OFR2 predicts that HfTa3Ga4Sb4 (space group I4mm) has a cell volume per atom of 19.2 Å^3/atom.

PBEsol predicts that BaAu3Ga (space group I4mm, no. 107) has a cell volume per atom of 22.7 Å^3/atom.

LDA predicts that PbCdSn2Se4 (space group P2/m) has a cell volume per atom of 25.1 Å^3/atom.

PBEsol+D3(BJ) predicts that CsAgC2 (space group P4_2/mmc, no. 131) (remark: doubtful: it relaxed to a cell whose proportions differ from the given one's by over 8%) has a cell volume per atom of 27.2 Å^3/atom.